With RPBE ΔSCF on r2SCAN+rVV10 geometries, we obtain for a surface Cu atom (bonded to 9 Cu, and to Al of the adsorbate; 0.1 Å below the adsorbate-free surface's top heavy atom) beside intact adsorbed Al(OMe)3 on bare Cu(111) slab (surface coverage 1.14 nm⁻²) (remark: its lab check passed, but had no case like this) a BE(Cu 2p3/2) relative to the Fermi edge with single-line experimental calibration of 932.98 eV and a Cu 2p3/2 binding energy shift relative to the substrate peak of 0.17 eV.